Calculated properties

PBEsol predicts that the band of the scissor of SiH2 bonded to two Si (one mode per cell) at the reacting site after the step Si2H6(g) → Si2H5* + H* (at an adatom and the nearest rest atom (bare Si and bare Si)) on clean Si(111)-2×2 with adatoms (A_cell = 1.5 nm²) (remark: not checked against measurements; the product may have lower forms) has an infrared intensity I⊥ (per cell, field perpendicular to the surface plane) of 0.0 km/mol.
rev-vdW-DF2 predicts that the band of the symmetric N-H stretch of weakly hydrogen-bonded NH2 bonded to Si (the lower in wavenumber of 2 such; 4 modes per cell) at the reacting site before the step N-H* + HfCl4 → N-HfCl3* + HCl on α-cristobalite SiO2(101) slab bearing 4.9 NH2 per square nanometer of surface (A_cell = 1.6 nm²) (remark: not checked against measurements; one of several forms of this termination) has an infrared intensity I⊥ (per cell, field perpendicular to the surface plane) of 15 km/mol.
PBEsol gives the band of the Si-N stretch of NH2 bonded to Si (mixed with the motion of the slab's own bonds; one mode per cell) at the reacting site after the step N-MoF5* + NH3 → N-MoF4(NH2)* + HF (earlier: MoF6 binds at N-H and loses F as HF; one surface proton had also moved) on β-Si3N4(0001) surface terminated with 6.0 NH2 and 6.0 NH per nm² (A_cell = 1.5 nm²) (remark: not checked against measurements; the product may have lower forms; less sure, as it couples to atoms that were held; rough, from few k-points) an IR band intensity per simulation cell (sum over both field directions parallel to the surface) of 110 km/mol.
PBEsol predicts that the band of the O-H stretch of hydrogen-bonded OH bonded to two Al and Hf (2 modes per cell) at the reacting site after the step O-H* + HfCl4 → O-HfCl3* + HCl on hydroxylated α-Al2O3(0001) surface with 15.3 bridging OH groups per nm² (A_cell = 1.4 nm²) (remark: not checked against measurements; the product may have lower forms) has an infrared intensity I⊥ (per cell, field perpendicular to the surface plane) of 11 km/mol.
r²SCAN+rVV10 gives the band of the bend of NH bonded to three Al (the lower in wavenumber of 2 such; one mode per cell) at the reacting site before the step N-H* + Hf(NEtMe)4 → N-Hf(NEtMe)3* + HNEtMe on (NH2 + H)/AlN(10-10) at full coverage (one NH2 atop each surface Al, one H atop each surface N) (A_cell = 0.9 nm²) (remark: not checked against measurements) an infrared intensity I⊥ (per cell, field perpendicular to the surface plane) of 0.8 km/mol.